Crystal; Symmetry; Case; Functional; Mean electron effective mass [m_e]; measured
Ga₅PAs₄; R3m; (0001) biaxial strain, ε = +0.5%; DFT (PBEsol); 0.04; -
rhombohedral barium metatitanate; -; (0001) biaxial strain, ε = +1.2%; DFT (PBE); 2.41; BaTiO3 (P4mm): electron mass = 6.5 m_e (n-type)